Computed values

| Formula | Symmetry | Case | Method | Real part of the refractive index at 589 nm from HSE06 bands (provided the direct gap exceeds the photon energy) | Birefringence Δn at 589 nm from the HSE06 band structure (for a photon energy below the direct gap) |
|---|---|---|---|---|---|
| Mg₃N₂ | #206 | wavelength: 589 | HSE06 with independent particles, at 589 nm | 2.20 | 0.000 |
| SnZnO₂ | #29 | wavelength: 589 | HSE06 with independent particles, at 589 nm | 2.20 | 0.006 |